DFT-r2SCAN predicts that Mn substituting for Sn (site 2 of 6) in Sn3Ge4 [P1] (1 in 12) has an electronic density of states near the Fermi level (within about 0.4 eV) of 0.148 states/eV per atom, a DOS spin polarization near EF of 24.12 %, a net magnetic moment of the simulation cell (spin only) of 3.506 μB and a max. atomic spin moment ms of 3.907 μB. DFT-r2SCAN predicts that the Ta-V-Al compound TaVAl6 [P4/mmm, #123] has an electronic density of states near the Fermi level (within about 0.4 eV) of 0.196 states/eV per atom. HSEsol+SOC gives the point defect B_C (site 3 of 5) in Nb2Si3C5 [P3m1, #156] (1 in every 20 substituted) an electronic density of states near the Fermi level (within about 0.4 eV) of 0.250 states/eV per atom. DFT (LDA) predicts that a neutral Zn-on-Ta antisite in TaMn4Zn [F-43m] (24-atom cell) (remark: doubtful) has an electronic density of states near the Fermi level (within about 0.4 eV) of 1.319 states/eV per atom, a net magnetic moment of the simulation cell (spin only) of 1.187 μB and a max. atomic spin moment ms of 0.147 μB.